{"formula": "Li4RhO4", "sg": "P-1", "xc": "DFT-r2SCAN", "heat of formation [eV per atom]": -1.72}
{"formula": "orthorhombic Ga4LaNaS8", "sg": "Fddd", "xc": "DFT-r2SCAN", "heat of formation [eV per atom]": -1.25}
{"formula": "orthorhombic AgFrS", "sg": "Cmcm", "xc": "r²SCAN+rVV10", "heat of formation [eV per atom]": -0.76}
{"formula": "tetragonal AgAu4Ba2Ge3", "sg": "P-4m2", "xc": "DFT-r2SCAN", "heat of formation [eV per atom]": -0.51}
{"formula": "Sr4ZnIn2", "sg": "R-3m", "xc": "DFT-r2SCAN", "heat of formation [eV per atom]": -0.34}
{"formula": "monoclinic Cu2MgPd8", "sg": "C2/m", "xc": "DFT-r2SCAN", "heat of formation [eV per atom]": -0.21}
{"formula": "Hf3PdPt2In2Al", "sg": "Amm2", "xc": "DFT-r2SCAN", "heat of formation [eV per atom]": -0.87}
{"formula": "tetragonal As3Ca4F2Sr2", "sg": "I4/mmm", "xc": "DFT-r2SCAN", "heat of formation [eV per atom]": -2.05}
{"formula": "monoclinic Ba2MoO6Y", "sg": "P2_1/c", "xc": "r²SCAN+U", "heat of formation [eV per atom]": -3.09}
{"formula": "trigonal Al7Mg12Sr2", "sg": "P-3", "xc": "DFT-r2SCAN", "heat of formation [eV per atom]": -0.02}
{"formula": "cubic Br3CrTl", "sg": "Pm-3m", "xc": "r²SCAN+U+rVV10", "heat of formation [eV per atom]": -0.93}
{"formula": "monoclinic Cs3CuF9Pb2", "sg": "C2/m", "xc": "r²SCAN+U", "heat of formation [eV per atom]": -2.61}